Computed values

a free-standing (101) slab of tetragonal (P42/nmc) Hf0.5Zr0.5O2 with 6 cation layers (indexed on a 3.6 × 3.6 × 5.2 Å cell, Hf/Zr in alternating planes, bare, 1 Be_Hf + 1 V_O per 45 Å² cell, dopants in the middle layers) was studied in r2SCAN+rVV10 (remark: not checked against measurements; the doped film is only metastable), where its mean effective coordination number of Be equals 4.0, its mean bond length of Be equals 1.693 Å, its mean Bader charge of Be equals 1.74 e, its shortest distance from Be to O vacancy equals 2.85 Å and its mean change in the bond vectors far from the dopants equals 0.16 Å.